The (100) facet of AuAl [P2<sub>1</sub>3] was studied in r²SCAN, where its E<sub>vac</sub> − E<sub>F</sub> equals 4.5 eV.

Within r²SCAN, the (02-21) surface of PdPtIn2 [P-3m1] is found to have an E<sub>vac</sub> − E<sub>F</sub> of 4.2 eV.

Within r²SCAN+rVV10, the (221) surface of CsCl-type LaTl [Pm-3m] is found to have an E<sub>vac</sub> − E<sub>F</sub> of 3.2 eV.

The (11-2) facet of HfTi<sub>2</sub>N<sub>3</sub> [C2/m] was studied in r²SCAN, where its E<sub>vac</sub> − E<sub>F</sub> equals 2.4 eV.

The (010) facet of RuGaAl [Fdd2] was studied in r²SCAN, where its E<sub>vac</sub> − E<sub>F</sub> equals 4.5 eV.

The (10-1) surface of Sc3SiSe2 [C2/c] was studied in r²SCAN+rVV10, where its E<sub>vac</sub> − E<sub>F</sub> equals 3.6 eV.

The (10-10) facet of TiC [P6<sub>3</sub>/mmc] was studied in r²SCAN, where its E<sub>vac</sub> − E<sub>F</sub> equals 4.5 eV. As measured, TiC (Fm-3m) has a work function of 3.5 eV.

Within r²SCAN, the (010) facet of Ti<sub>2</sub>VN<sub>3</sub> [Pnma] is found to have an E<sub>vac</sub> − E<sub>F</sub> of 2.9 eV.

Within r²SCAN, the (001) facet of ZrSb<sub>2</sub> [P4/nmm] is found to have an E<sub>vac</sub> − E<sub>F</sub> of 5.0 eV.

Within r²SCAN, the (010) facet of Re<sub>6</sub>C<sub>2</sub>N [Cmcm] is found to have an E<sub>vac</sub> − E<sub>F</sub> of 5.2 eV.

The (100) surface of NbMoTe3I [C2/m] was studied in r²SCAN+rVV10, where its E<sub>vac</sub> − E<sub>F</sub> equals 4.8 eV.

The (0001) facet of Bi<sub>13</sub>Te<sub>12</sub>Se<sub>4</sub>Cl<sub>8</sub> [R-3m] was studied in rev-vdW-DF2, where its E<sub>vac</sub> − E<sub>F</sub> equals 6.9 eV.

The (10-10) facet of WPd<sub>3</sub> [P6<sub>3</sub>/mmc] was studied in r²SCAN, where its E<sub>vac</sub> − E<sub>F</sub> equals 4.9 eV.

The (110) facet of FeIrGaGe [F-43m] was studied in r²SCAN, where its E<sub>vac</sub> − E<sub>F</sub> equals 4.6 eV.

Within r²SCAN+rVV10, the (110) facet of VGaAl<sub>2</sub> [I-4m2] is found to have an E<sub>vac</sub> − E<sub>F</sub> of 4.1 eV.

The (0001) facet of ScGa<sub>3</sub> [P6<sub>3</sub>/mmc] was studied in r²SCAN, where its E<sub>vac</sub> − E<sub>F</sub> equals 4.4 eV.

Within r²SCAN, the (10-10) facet of TaNb<sub>2</sub>SnC<sub>2</sub> [P6<sub>3</sub>/mmc] is found to have an E<sub>vac</sub> − E<sub>F</sub> of 3.6 eV.

The (101) facet of Ta<sub>2</sub>C [Pbcn] was studied in r²SCAN, where its E<sub>vac</sub> − E<sub>F</sub> equals 3.9 eV.

The (30-31) facet of Ag<sub>3</sub>Zn [P6<sub>3</sub>/mmc] was studied in r²SCAN, where its E<sub>vac</sub> − E<sub>F</sub> equals 4.3 eV.

The (20-1) facet of Sr<sub>4</sub>Nb<sub>5</sub>O<sub>15</sub> [C2/m] was studied in r²SCAN, where its E<sub>vac</sub> − E<sub>F</sub> equals 3.2 eV.

Within r²SCAN, the (210) facet of ScCo<sub>2</sub>Ge [Fm-3m] is found to have an E<sub>vac</sub> − E<sub>F</sub> of 3.8 eV.

Within r²SCAN, the (001) facet of ScZrCu<sub>2</sub>As<sub>3</sub> [P2<sub>1</sub>/m] is found to have an E<sub>vac</sub> − E<sub>F</sub> of 4.7 eV.

Within r²SCAN, the (100) surface of IrO2 [Pa-3] is found to have an E<sub>vac</sub> − E<sub>F</sub> of 5.5 eV.

Within r²SCAN, the (110) facet of Nb<sub>5</sub>WOs<sub>2</sub> [P-4m2] is found to have an E<sub>vac</sub> − E<sub>F</sub> of 4.0 eV.

The (130) facet of ZrTi<sub>4</sub>N<sub>6</sub> [Cmcm] was studied in r²SCAN, where its E<sub>vac</sub> − E<sub>F</sub> equals 3.1 eV.

Within r²SCAN, the (111) surface of Ba2IrO4 [C2/c] is found to have an E<sub>vac</sub> − E<sub>F</sub> of 2.3 eV.

Within r²SCAN, the (100) surface of Cr2NbO6 [P42/mnm] is found to have an E<sub>vac</sub> − E<sub>F</sub> of 6.4 eV.

The (010) facet of W<sub>2</sub>Re<sub>3</sub>O<sub>2</sub>N<sub>8</sub>H<sub>5</sub> [Cm] was studied in r²SCAN+rVV10, where its E<sub>vac</sub> − E<sub>F</sub> equals 4.5 eV.

Within r²SCAN, the (201) surface of NbIr [P4/mmm] is found to have an E<sub>vac</sub> − E<sub>F</sub> of 4.3 eV.

Within r²SCAN+rVV10, the (111) facet of CrB-type YSi is found to have an E<sub>vac</sub> − E<sub>F</sub> of 3.7 eV.

The (213) facet of TiVAl<sub>2</sub> [I4/mmm] was studied in GGA-PBEsol, where its E<sub>vac</sub> − E<sub>F</sub> equals 4.2 eV.

The (0001) facet of CsTi<sub>3</sub>Sn<sub>2</sub>Sb<sub>3</sub> [P6/mmm] was studied in r²SCAN+rVV10, where its E<sub>vac</sub> − E<sub>F</sub> equals 2.9 eV.